Calculated properties

half-Heusler AuScSn, at p = 0.5 GPa by DFT (PBEsol) (remark: without LO-TO splitting) → highest-frequency Γ mode without LO–TO splitting 210 cm^-1
cubic trilithium antimonide (Li3Sb) [#225], -1% [111] uniaxial strain by revTPSS → E_strained − E_unstrained 1.370 meV/atom, σ_uniaxial (tensile > 0) -1.098 GPa